Computed values

Q: What does HSE give for O-deficient site (V_O) with 2 F added, close to the a-HfO₂/a-InGaZnO₄ interface (depth in a-InGaZnO₄ = 6.3 Å, relative to interface 1) (remark: one site in one model; includes a wider rearrangement of the stack; not checked against measurements)?
A: The passivation energy gain relative to 2 free F atoms (positive = bound), for charge 0 both with and without the added atoms is 8.64 eV and the binding energy of 2 F relative to free atoms (positive = bound), with the Fermi level at the conduction band minimum of amorphous InGaZnO₄ is 8.64 eV.

Task: estimate the HSE result for model 2 of an O vacancy with added 2 F near the a-SiO₂/a-InGaZnO₄ interface (depth in a-InGaZnO₄ = 2.3 Å, relative to interface 1) (remark: one site in one model; includes a wider rearrangement of the stack; not checked against measurements).
Answer: passivation energy gain relative to 2 free F atoms (positive = bound), for charge 0 both with and without the added atoms 9.76 eV

Q: What does HISS give for an O vacancy with 2 added F atoms near the amorphous Al₂O₃/bixbyite In₂O₃(001) interface (depth in a-Al₂O₃ = 5.2 Å, relative to interface 1) (remark: one site in one model; the defect moves or rebonds away from this site; not checked against measurements)?
A: The binding energy (positive if bound) relative to 2 free F atoms (Fermi level at the CBM of bixbyite In2O3) is 10.96 eV.

Q: What does r²SCAN give for an O vacancy with added 2 F near the interface of amorphous HfO2 on amorphous InGaZn4O7 (1.8 Å into the amorphous InGaZn4O7 from interface 1) (remark: one site in one model; not checked against measurements)?
A: The passivation energy gain relative to 2 free F atoms (positive = bound), for charge 0 both with and without the added atoms is 9.52 eV.